DFT results

According to DFT-HSE06, Cl interstitial in a Ti$_{3}$AlC(001)/monoclinic HfO$_{2}$(001)/Ti$_{3}$AlC(001) stack (1.9 Å from the outermost atomic plane of the electrode at interface 1, 7.5×10¹³ cm⁻²) (remark: one site in one model; includes a false magnetism of the electrode) has a defect-to-electrode electron transfer (Bader charge analysis) of -0.62 and a Bader partial charge of Cl of -0.92 e.